{"compound": "(110) surface of tungsten with a 2×1 superstructure of oxygen in threefold hollows at half-monolayer coverage", "system": "surface W atom (bonded to 2 O, H and 10 W; 1.2 Å below the adsorbate-free surface's top heavy atom) beside the adsorbed product of the step H2O → OH* + H* (H2O dissociates at a bond to H), coverage 0.88 per nm²", "method": "r2SCAN on r2SCAN+rVV10 geometries", "remark": "the product may have lower forms", "net Bader charge of the tungsten atom in the ground state [e]": 0.75, "W Bader charge (core-hole state, incl. hole charge) [e]": 0.20}